According to r2SCAN+rVV10, MoOCl4 adsorbed on a full inhibitor layer of aniline (bound by aniline + OH* → C6H6N* + H2O; 4.5 per nm²) on a-Al<sub>2</sub>O<sub>3</sub> slab with 7.2 surface OH per nm² (1.11 nm² supercell) (remark: not checked against measurements; one patch of a glass that a learned potential made; the adsorbed precursor is ionized, so this holds only at about one per cell; the slab has a lower form) has a molecular adsorption energy (negative if bound) of -0.77 eV.
According to r2SCAN+rVV10, RuO4 adsorbed on a full inhibitor layer of CF3COOH (bound by CF3COOH → C2O2F3* + ½ H2; 6.3 per nm²) on Ru(0001) (clean surface) (1.57 nm² supercell) (remark: not checked against measurements; it binds more strongly between the inhibitors) has a molecular adsorption energy (negative if bound) of -0.30 eV.
According to HSE06-D3(BJ)//r2SCAN+rVV10, tetrakis(dimethylamido)hafnium adsorbed on a full inhibitor layer of (dimethylamino)trimethylsilane (bound by SiMe3(NMe2) + H* → SiC3H9* + C2H7N; 0.7 per nm²) on amorphous SiO<sub>2</sub> with a methylated surface, used as a model of SiOCH, having 2.8 Si-CH<sub>3</sub> and 1.4 OH per square nanometer (1.45 nm² supercell) (remark: not checked against measurements; one patch of a glass that a learned potential made; the slab may have a lower form) has a molecular adsorption energy (negative if bound) of -0.96 eV.
At the rev-vdW-DF2//r2SCAN+rVV10 level, H2 adsorbed on O-MoO<sub>2</sub>Cl*-bearing amorphous Ta<sub>2</sub>O<sub>5</sub> surface with 4.7 OH per nm², made by O-H* + MoO<sub>2</sub>Cl<sub>2</sub> → O-MoO<sub>2</sub>Cl* + HCl (1.27 nm² supercell) (remark: not checked against measurements; one patch of a glass that a learned potential made; the precursor's own reaction is doubtful; the reference surface relaxed to a lower form; the slab has a lower form) shows a molecular adsorption energy (negative if bound) of -0.08 eV.
According to optB88-vdW//r2SCAN+rVV10, MoOF4 adsorbed on a full inhibitor layer of acetic acid (bound by AcOH + NH2* → C2H3O2* + NH3; 4.3 per nm²) on amorphous Si<sub>3</sub>N<sub>4</sub> surface with 4.3 NH<sub>2</sub> nm⁻² and 4.3 NH nm⁻² (1.16 nm² supercell) (remark: not checked against measurements; one patch of a glass that a learned potential made; the slab has a lower form) has a molecular adsorption energy (negative if bound) of -1.29 eV.
At the ωB97M-V//r2SCAN+rVV10 level, bis(cyclopentadienyl)dimethylhafnium adsorbed on a full inhibitor layer of bis(dimethylamino)dimethylsilane (bound by SiMe2(NMe2)2 + H* → SiC4H12N* + C2H7N; 1.7 per nm²) on a-HfO<sub>2</sub> slab with 6.7 surface OH per nm² (1.19 nm² supercell) (remark: not checked against measurements; one patch of a glass that a learned potential made) shows a molecular adsorption energy (negative if bound) of -0.76 eV.
According to rev-vdW-DF2//r2SCAN+rVV10, SiH2I2 adsorbed on a full inhibitor layer of aniline (bound by aniline → C6H6N* + ½ H2; 4.5 per nm²), less one molecule per cell, on bare (100) face of TiN (1.78 nm² supercell) (remark: not checked against measurements) has a molecular adsorption energy (negative if bound) of -0.69 eV.
At the r2SCAN+rVV10 level, (diisopropylamino)silane adsorbed on a full inhibitor layer of aniline (bound by aniline → C6H6N* + ½ H2; 5.4 per nm²), less one molecule per cell, on Cu(111) (clean surface) (1.48 nm² supercell) (remark: not checked against measurements) shows a molecular adsorption energy (negative if bound) of -0.39 eV.
According to rev-vdW-DF2//r2SCAN+rVV10, dicarbonyl(methylcyclopentadienyl)(nitrosyl)molybdenum adsorbed on a full inhibitor layer of aniline (bound by aniline → C6H6N* + ½ H2; 2.0 per nm²), less one molecule per cell, on bare W(110) (1.48 nm² cell) (remark: not checked against measurements; the adsorbed molecule has taken so much charge that it has all but reacted) has a molecular adsorption energy (negative if bound) of -5.58 eV.